| formula | symmetry | functional | remark | formation energy [eV/atom] |
|---|---|---|---|---|
| monoclinic AgBa2B2S6 | C2/m, monoclinic | PBEsol | - | -1.04 |
| tetragonal Ti3WC4 | I4/mmm, tetragonal | r2SCAN+SOC | doubtful: it includes the strain energy of another functional's geometry | -0.85 |